With HSE06 on r2SCAN geometries, we obtain for a Ga atom (bonded to 5 O; 3.57 Å from the defect) at an O vacancy holding one H (charge -1; as H on metal; the missing O was bonded to 3 Ga; nearest metals Ga at 1.5 Å, Ga at 1.7 Å, Ga at 1.9 Å, Ga at 3.3 Å and Ga at 3.5 Å) in amorphous Ga-Zn oxide (Ga:Zn = 5:1) (remark: such values missed their lab check; a learned potential made the glass; metals trap two of the electrons, and in HSE06 such forms are almost never as stable as charge +1) a NQCC C_Q for Ga-71 of -23.1 MHz.
With r²SCAN, we obtain for an O atom (neighbours Ga at 1.88 Å (which has 4 O), Zn at 2.02 Å (3 O), Zn at 2.06 Å (5 O), In at 2.34 Å (3 O); 2.62 Å from the defect) at an O vacancy (charge 0; the missing O was bonded to 1 In, 1 Ga and 1 Zn; nearest metals In at 1.6 Å, Ga at 1.6 Å, Zn at 2.7 Å, Zn at 3.1 Å and Ga at 3.4 Å) in amorphous InGaZnO₄ (remark: not checked against measurements; a learned potential made the glass; with the core hole its sign may differ) an O 1s BE shift (initial state only) vs. mean O BE of the defect-free film of 0.52 eV and an initial-state O 1s core-level shift (CLS) from the same atom's binding energy in the pristine structure of 0.62 eV.